DFT results

According to DFT-LDA, Ti₂MoSb (space group P4/mmm) has a density of states within about 0.2 eV of the Fermi energy of 0.785 states/eV per atom and a mean magnitude of the group velocity on the Fermi surface of 3.279 10⁵ m/s. According to GGA-PBEsol, Mg2CdAu3Zn2 (space group Immm) has a Debye temperature derived from elastic moduli of 215.4 K.